Simulation summary

compound & system & theory & remark & ZPE-uncorrected reaction energy (electronic energies only) [eV] & Δ$_r$G at 200 °C, p$_i$ = 1 bar for every gas [eV] & Δ$_r$G at 300 °C, p$_i$ = 1 bar for every gas [eV] & Δ$_r$G at 400 °C, p$_i$ = 1 bar for every gas [eV] \\
\hline
reaction Mo(PhEt)2(g) + 32 N2O(g) → Mo(s) + 16 CO2(g) + 10 H2(g) + 32 N2(g) & PhEt: ethylbenzene & optB88-vdW//rev-vdW-DF2 & this method missed its lab check, putting depositions too far uphill & -74.23 & -94.24 & -97.75 & -101.33 \\
the reaction Ru(cod)(CO)3(g) + 4 N2H4(g) → Ru(s) + 8 HCN(g) + 3 CO(g) + 10 H2(g) & cod: 1,5-cyclooctadiene & rev-vdW-DF2 & this method missed its lab check, putting depositions too far uphill & 12.48 & -1.34 & -3.62 & -5.91 \\